First-principles data

zircon-type TbVO$_4$, n-type carriers by r2SCAN+SOC -> Seebeck coefficient S at T = 600 K and doping concentration 1e+18 cm⁻³ -606 μV/K, Seebeck coefficient S at T = 600 K and doping concentration 1e+19 cm⁻³ -408 μV/K, Seebeck coefficient S at T = 600 K and doping concentration 1e+20 cm⁻³ -217 μV/K, Seebeck coefficient S at T = 600 K and doping concentration 1e+21 cm⁻³ -73 μV/K
Ba2YO3F in P4/nmm, electrons by r2SCAN+SOC -> Seebeck coefficient S at T = 600 K and doping concentration 1e+18 cm⁻³ -547 μV/K, Seebeck coefficient S at T = 600 K and doping concentration 1e+19 cm⁻³ -350 μV/K, Seebeck coefficient S at T = 600 K and doping concentration 1e+20 cm⁻³ -157 μV/K
Ba$_3$Ge$_2$N$_2$ in P2$_1$/m, positive charge carriers (holes) by HSE06+SOC -> Seebeck coefficient S at T = 600 K and doping concentration 1e+18 cm⁻³ -10 μV/K, Seebeck coefficient S at T = 600 K and doping concentration 1e+19 cm⁻³ -10 μV/K, Seebeck coefficient S at T = 600 K and doping concentration 1e+20 cm⁻³ -10 μV/K, Seebeck coefficient S at T = 600 K and doping concentration 1e+21 cm⁻³ -16 μV/K
MgAs$_4$ in P4$_1$2$_1$2, n-type carriers by r2SCAN+SOC (remark: The undoped crystal's own electrons and holes change the coefficient by 10 μV/K or more up to 10¹⁸ per cm³ at 900 K, and the second set's often at heavier doping and lower temperature too. Those values hang on the gap, and on giving electrons and holes the same relaxation time. r2SCAN usually makes a gap too narrow. HSE06 gives these bands a gap of 1.45 eV) -> Seebeck coefficient S at T = 600 K and doping concentration 1e+18 cm⁻³ -664 μV/K, Seebeck coefficient S at T = 600 K and doping concentration 1e+19 cm⁻³ -466 μV/K, Seebeck coefficient S at T = 600 K and doping concentration 1e+20 cm⁻³ -270 μV/K, Seebeck coefficient S at T = 600 K and doping concentration 1e+21 cm⁻³ -103 μV/K
alpha-SrSiO$_3$, positive charge carriers (holes) by HSE06+SOC (remark: The holes are so heavy that they may hop rather than move in bands, which the calculation assumes) -> Seebeck coefficient S at T = 600 K and doping concentration 1e+18 cm⁻³ 812 μV/K, Seebeck coefficient S at T = 600 K and doping concentration 1e+19 cm⁻³ 614 μV/K, Seebeck coefficient S at T = 600 K and doping concentration 1e+20 cm⁻³ 416 μV/K, Seebeck coefficient S at T = 600 K and doping concentration 1e+21 cm⁻³ 217 μV/K
NbAs in I4$_1$md, n-type carriers by HSE06+SOC -> Seebeck coefficient S at T = 600 K and doping concentration 1e+18 cm⁻³ -1 μV/K, Seebeck coefficient S at T = 600 K and doping concentration 1e+19 cm⁻³ -7 μV/K, Seebeck coefficient S at T = 600 K and doping concentration 1e+20 cm⁻³ -58 μV/K, Seebeck coefficient S at T = 600 K and doping concentration 1e+21 cm⁻³ -87 μV/K
ZnInAsSe in R3m, n-type carriers by r2SCAN+SOC (remark: The undoped crystal's own electrons and holes change the coefficient by 10 μV/K or more up to 10¹⁸ per cm³ at 900 K, and the second set's often at heavier doping and lower temperature too. Those values hang on the gap, and on giving electrons and holes the same relaxation time. r2SCAN usually makes a gap too narrow. HSE06 gives these bands a gap of 0.90 eV) -> Seebeck coefficient S at T = 600 K and doping concentration 1e+18 cm⁻³ -257 μV/K, Seebeck coefficient S at T = 600 K and doping concentration 1e+19 cm⁻³ -105 μV/K
NaScGe2O6 in C2/c, electrons by HSE06+SOC -> Seebeck coefficient S at T = 600 K and doping concentration 1e+18 cm⁻³ -487 μV/K, Seebeck coefficient S at T = 600 K and doping concentration 1e+19 cm⁻³ -292 μV/K, Seebeck coefficient S at T = 600 K and doping concentration 1e+20 cm⁻³ -120 μV/K
Zn$_3$BeS$_4$ in R3m, n-type carriers by HSE06+SOC -> Seebeck coefficient S at T = 600 K and doping concentration 1e+18 cm⁻³ -416 μV/K, Seebeck coefficient S at T = 600 K and doping concentration 1e+19 cm⁻³ -231 μV/K, Seebeck coefficient S at T = 600 K and doping concentration 1e+20 cm⁻³ -132 μV/K
Ba$_2$CaMgAl$_2$F$_{14}$ in C2/c, positive charge carriers (holes) by HSE06+SOC (remark: The holes are so heavy that they may hop rather than move in bands, which the calculation assumes) -> Seebeck coefficient S at T = 600 K and doping concentration 1e+18 cm⁻³ 815 μV/K, Seebeck coefficient S at T = 600 K and doping concentration 1e+19 cm⁻³ 616 μV/K, Seebeck coefficient S at T = 600 K and doping concentration 1e+20 cm⁻³ 418 μV/K, Seebeck coefficient S at T = 600 K and doping concentration 1e+21 cm⁻³ 218 μV/K
CsTbS2 in P63/mmc, electrons by HSE06 hybrid DFT -> Seebeck coefficient S at T = 600 K and doping concentration 1e+18 cm⁻³ -603 μV/K, Seebeck coefficient S at T = 600 K and doping concentration 1e+19 cm⁻³ -405 μV/K, Seebeck coefficient S at T = 600 K and doping concentration 1e+20 cm⁻³ -214 μV/K, Seebeck coefficient S at T = 600 K and doping concentration 1e+21 cm⁻³ -65 μV/K
ordered ZnTe$_{0.5}$S$_{0.5}$ in Cm, positive charge carriers (holes) by r2SCAN+SOC -> Seebeck coefficient S at T = 600 K and doping concentration 1e+18 cm⁻³ 592 μV/K, Seebeck coefficient S at T = 600 K and doping concentration 1e+19 cm⁻³ 396 μV/K, Seebeck coefficient S at T = 600 K and doping concentration 1e+20 cm⁻³ 211 μV/K, Seebeck coefficient S at T = 600 K and doping concentration 1e+21 cm⁻³ 50 μV/K
CeTi$_2$O$_6$ in C2/c, positive charge carriers (holes) by HSE06+SOC -> Seebeck coefficient S at T = 600 K and doping concentration 1e+18 cm⁻³ 810 μV/K, Seebeck coefficient S at T = 600 K and doping concentration 1e+19 cm⁻³ 611 μV/K, Seebeck coefficient S at T = 600 K and doping concentration 1e+20 cm⁻³ 414 μV/K, Seebeck coefficient S at T = 600 K and doping concentration 1e+21 cm⁻³ 223 μV/K
K$_4$ZnP$_2$ in R$\bar{3}$m, positive charge carriers (holes) by r2SCAN+SOC (remark: The undoped crystal's own electrons and holes change the coefficient by 10 μV/K or more up to 10¹⁸ per cm³ at 900 K, and the second set's often at heavier doping and lower temperature too. Those values hang on the gap, and on giving electrons and holes the same relaxation time. r2SCAN usually makes a gap too narrow. HSE06 gives these bands a gap of 1.69 eV) -> Seebeck coefficient S at T = 600 K and doping concentration 1e+18 cm⁻³ 803 μV/K, Seebeck coefficient S at T = 600 K and doping concentration 1e+19 cm⁻³ 604 μV/K, Seebeck coefficient S at T = 600 K and doping concentration 1e+20 cm⁻³ 406 μV/K, Seebeck coefficient S at T = 600 K and doping concentration 1e+21 cm⁻³ 205 μV/K
C$_2$H$_5$KN$_3$O$_3$PS$_2$ in P$\bar{1}$, n-type carriers by HSE06+SOC (remark: The electrons are so heavy that they may hop rather than move in bands, which the calculation assumes) -> Seebeck coefficient S at T = 600 K and doping concentration 1e+18 cm⁻³ -726 μV/K, Seebeck coefficient S at T = 600 K and doping concentration 1e+19 cm⁻³ -527 μV/K, Seebeck coefficient S at T = 600 K and doping concentration 1e+20 cm⁻³ -329 μV/K, Seebeck coefficient S at T = 600 K and doping concentration 1e+21 cm⁻³ -129 μV/K
BaMg$_2$FeH$_8$ in P$\bar{3}$m1, n-type carriers by HSE06+SOC -> Seebeck coefficient S at T = 600 K and doping concentration 1e+18 cm⁻³ -652 μV/K, Seebeck coefficient S at T = 600 K and doping concentration 1e+19 cm⁻³ -454 μV/K, Seebeck coefficient S at T = 600 K and doping concentration 1e+20 cm⁻³ -260 μV/K, Seebeck coefficient S at T = 600 K and doping concentration 1e+21 cm⁻³ -95 μV/K
GaVO$_4$ in I$\bar{4}$, n-type carriers by HSE06+SOC -> Seebeck coefficient S at T = 600 K and doping concentration 1e+18 cm⁻³ -673 μV/K, Seebeck coefficient S at T = 600 K and doping concentration 1e+19 cm⁻³ -475 μV/K, Seebeck coefficient S at T = 600 K and doping concentration 1e+20 cm⁻³ -281 μV/K, Seebeck coefficient S at T = 600 K and doping concentration 1e+21 cm⁻³ -112 μV/K
Th3P4 in I-43d, holes by HSE06+SOC -> Seebeck coefficient S at T = 600 K and doping concentration 1e+18 cm⁻³ 412 μV/K, Seebeck coefficient S at T = 600 K and doping concentration 1e+19 cm⁻³ 480 μV/K, Seebeck coefficient S at T = 600 K and doping concentration 1e+20 cm⁻³ 291 μV/K, Seebeck coefficient S at T = 600 K and doping concentration 1e+21 cm⁻³ 128 μV/K
RbNdTe2 in R-3m, holes by HSE06 hybrid DFT -> Seebeck coefficient S at T = 600 K and doping concentration 1e+18 cm⁻³ 596 μV/K, Seebeck coefficient S at T = 600 K and doping concentration 1e+19 cm⁻³ 399 μV/K, Seebeck coefficient S at T = 600 K and doping concentration 1e+20 cm⁻³ 209 μV/K, Seebeck coefficient S at T = 600 K and doping concentration 1e+21 cm⁻³ 61 μV/K
cubic GeTe in Fm-3m, holes by r2SCAN+SOC (remark: The undoped crystal's own electrons and holes change the coefficient by 10 μV/K or more up to 10¹⁸ per cm³ at 300 K, up to 10¹⁹ at 600 K and up to 10²⁰ at 900 K, and the second set's often at heavier doping and lower temperature too. Those values hang on the gap, and on giving electrons and holes the same relaxation time. r2SCAN can close a real gap. HSE06 gives these bands a gap of 0.29 eV) -> Seebeck coefficient S at T = 600 K and doping concentration 1e+18 cm⁻³ 77 μV/K, Seebeck coefficient S at T = 600 K and doping concentration 1e+19 cm⁻³ 143 μV/K, Seebeck coefficient S at T = 600 K and doping concentration 1e+20 cm⁻³ 182 μV/K, Seebeck coefficient S at T = 600 K and doping concentration 1e+21 cm⁻³ 74 μV/K
CaTi(BO$_3$)$_2$ in R$\bar{3}$, n-type carriers by r2SCAN+SOC (remark: The electrons are so heavy that they may hop rather than move in bands, which the calculation assumes) -> Seebeck coefficient S at T = 600 K and doping concentration 1e+18 cm⁻³ -884 μV/K, Seebeck coefficient S at T = 600 K and doping concentration 1e+19 cm⁻³ -686 μV/K, Seebeck coefficient S at T = 600 K and doping concentration 1e+20 cm⁻³ -487 μV/K, Seebeck coefficient S at T = 600 K and doping concentration 1e+21 cm⁻³ -289 μV/K
pyrargyrite Ag$_3$SbS$_3$, positive charge carriers (holes) by HSE06+SOC -> Seebeck coefficient S at T = 600 K and doping concentration 1e+18 cm⁻³ 498 μV/K, Seebeck coefficient S at T = 600 K and doping concentration 1e+19 cm⁻³ 303 μV/K, Seebeck coefficient S at T = 600 K and doping concentration 1e+20 cm⁻³ 129 μV/K
YPSe4 in P-1, electrons by HSE06+SOC -> Seebeck coefficient S at T = 600 K and doping concentration 1e+18 cm⁻³ -615 μV/K, Seebeck coefficient S at T = 600 K and doping concentration 1e+19 cm⁻³ -417 μV/K, Seebeck coefficient S at T = 600 K and doping concentration 1e+20 cm⁻³ -225 μV/K, Seebeck coefficient S at T = 600 K and doping concentration 1e+21 cm⁻³ -74 μV/K
baddeleyite-type NbON in P2$_1$/c, positive charge carriers (holes) by HSE06+SOC -> Seebeck coefficient S at T = 600 K and doping concentration 1e+18 cm⁻³ 752 μV/K, Seebeck coefficient S at T = 600 K and doping concentration 1e+19 cm⁻³ 554 μV/K, Seebeck coefficient S at T = 600 K and doping concentration 1e+20 cm⁻³ 358 μV/K, Seebeck coefficient S at T = 600 K and doping concentration 1e+21 cm⁻³ 184 μV/K